α-PbO2-structured TiO2 with 1 Ti replaced by P and 1 O replaced by N in a cell of 16 formula units, lowest arrangement found, stress-free by DFT-PBEsol (remark: the same calculation in r2SCAN+rVV10 missed its lab check; the rutile cell is partly reconstructed; the rutile cell can't hold a distortion that may lower it; these methods wrongly put other TiO2 phases below rutile; the α-PbO2-type cell's phonons weren't tested) → relative energy (rutile = 0) 9.6 meV per formula unit
lone W adatom on the Mn-alloyed Mo(110) surface, with Mn in 25% of top-layer sites by DFT-PBEsol (remark: the added element's arrangement is assumed) → energy change for site exchange with a surface atom -0.417 eV
InN (P63mc, hexagonal), wurtzite structure, in shear on (0001) along [2-1-10], other stresses relaxed by DFT-r2SCAN (remark: not checked against measurements) → engineering shear strain γ at the ideal shear strength 28 %
vanadium at the coincidence-lattice interface of ruthenium (0001) with the titanium-terminated (111) face of TiN, one solute atom per 1.01 nm², matched at 16:13 surface cells, rotated by 13.9°, TiN strained by 0.3% and 0.3% by RPBE (remark: the same calculation in r2SCAN missed its lab check; an idealized interface, with no sites tried inside the TiN; the conductor would break within itself first) → ΔW_sep per solute atom (Rice-Wang), solute on the Ru fracture surface, negative for embrittlement -0.41 eV